Simulation summary

[DFT-r2SCAN] CuCdHgAs2O8 (P1) (remark: doubtful: the cell and its end members may not have kept one structure): energy relative to the composition-weighted average of CuCd2As2O8 and CuHg2As2O8 in their P-1 forms = 7.176 meV atom⁻¹